Simulation summary

Crystal  Symmetry  Case  Theory  C–Mg nearest-neighbour bond length for charge -2 [Å]  Distance of the C atom from the lattice site, charge -2 [Å]  C–Mg nearest-neighbour bond length for charge -3 [Å]  Distance of the C atom from the lattice site, charge -3 [Å]
ordered Mg0.75Cd0.25Te  #215  point defect C_Mg, alloy with an ordered atomic arrangement  r2SCAN+rVV10  2.18  2.13  2.05  2.74